{"formula": "orthorhombic MnPt3O6", "sg": "Cmmm", "xc": "mBEEF", "remark": "not the ground state; doubtful: it includes the strain energy of another functional's geometry", "formation energy [eV per atom]": -0.94}
{"formula": "IrNiCuAl3", "sg": "P4mm", "xc": "DFT-r2SCAN", "formation energy [eV per atom]": -0.66}
{"formula": "monoclinic P2S", "sg": "P2_1/m", "xc": "PET-OMat-S+D3(BJ) (machine-learned potential)", "formation energy [eV per atom]": -0.12, "lab value": "P2S (phase not stated): formation enthalpy = -0.1796 eV/atom (298 K)"}
{"formula": "tetragonal MgB2S4", "sg": "I4/m", "xc": "DFT-r2SCAN", "formation energy [eV per atom]": -0.75}
{"formula": "hexagonal CaNi3In2", "sg": "P6/mmm", "xc": "PET-OMat-S (machine-learned potential)", "formation energy [eV per atom]": -0.18}
{"formula": "ZrV3B8", "sg": "P6/mmm", "xc": "RPA@r²SCAN", "formation energy [eV per atom]": -0.77}
{"formula": "monoclinic Rb2SiF2Cl4", "sg": "C2/m", "xc": "DFT-HSE06", "formation energy [eV per atom]": -2.19}
{"formula": "tetragonal Al6As5Sb", "sg": "P-4m2", "xc": "DFT-r2SCAN", "formation energy [eV per atom]": -0.55}
{"formula": "monoclinic Co3IrGe4", "sg": "Pm", "xc": "DFT-r2SCAN", "formation energy [eV per atom]": -0.12}
{"formula": "VCu2", "sg": "Cmcm", "xc": "MACE-MPA-0 (machine-learned potential)", "formation energy [eV per atom]": 0.14}
{"formula": "tetragonal SrAgPdSi2", "sg": "I-4m2", "xc": "DFT-HSE06", "formation energy [eV per atom]": -0.51}
{"formula": "LuSc3GaN5", "sg": "R3m", "xc": "PET-OMat-S (machine-learned potential)", "formation energy [eV per atom]": -1.55}
{"formula": "tetragonal HfTiZrNi4Sb4", "sg": "I-4", "xc": "DFT-HSE06", "formation energy [eV per atom]": -0.73}
{"formula": "tetragonal PbO2", "sg": "I4_1/amd", "xc": "DFT-r2SCAN", "formation energy [eV per atom]": -0.89, "lab value": "PbO2 (rutile, P42/mnm): formation enthalpy = -277 kJ/mol, or -0.957 eV/atom (298 K)"}
{"formula": "triclinic Cu2BiAlOSe3", "sg": "P1", "xc": "DFT-HSE06", "formation energy [eV per atom]": -0.71}
{"formula": "Nb4MoWC2N4", "sg": "Cm", "xc": "DFT-HSE06", "formation energy [eV per atom]": -0.74}
{"formula": "hexagonal Nb4C2SnS", "sg": "P-6m2", "xc": "PET-OMat-S (machine-learned potential)", "formation energy [eV per atom]": -0.65}
{"formula": "cubic SrWO3", "sg": "Pm-3m", "xc": "DFT-PBEsol", "formation energy [eV per atom]": -2.46}
{"formula": "orthorhombic Mg3HfTi2Ir3Ga3", "sg": "Imm2", "xc": "DFT-HSE06", "formation energy [eV per atom]": -0.68}
{"formula": "rhombohedral Mg2Ni3As", "sg": "R-3m", "xc": "DFT-HSE06", "formation energy [eV per atom]": -0.43}
{"formula": "CaAuSi3", "sg": "I4mm", "xc": "PET-MAD-S 1.6 (machine-learned potential)", "formation energy [eV per atom]": -0.32}
{"formula": "tetragonal Al2S2Te", "sg": "I4_1md", "xc": "WC", "formation energy [eV per atom]": -0.90}
{"formula": "rhombohedral Ra2LaSbO6", "sg": "R-3", "xc": "optB88-vdW", "formation energy [eV per atom]": -2.88}
{"formula": "tetragonal TaNbRu4Rh2", "sg": "P4/mmm", "xc": "LAK", "remark": "doubtful: it includes the strain energy of another functional's geometry", "formation energy [eV per atom]": -0.29}